{"compound": "SiI2 adsorbed on Ni-terminated δ-Ni2Si(100) (axes b < a < c) precovered with 13.4 Si per nm²", "system": "1.05 nm² cell", "method": "optB88-vdW//rev-vdW-DF2", "remark": "the same calculation in rev-vdW-DF2 missed its lab check on clean surfaces; the surface itself rearranges", "binding energy to the surface (negative if bound) [eV]": -2.27}
{"compound": "Cl-passivated Ge(111) slab, one Cl per top Ge atom, with 1.6 Cl per square nanometre adsorbed on it", "system": "removal of one surface atom as GeCl(g), A = 1.25 nm² per surface cell", "method": "HSE06//r2SCAN+rVV10", "remark": "not checked against measurements; a rebuilt layer, which a real surface needn't reach; an upper bound", "removal energy at the easiest site found, with any ligands taken from the surface [eV]": 3.51}